DFT results

cubic Li4VCl6F (#216) by r²SCAN+U → bulk modulus B 30 GPa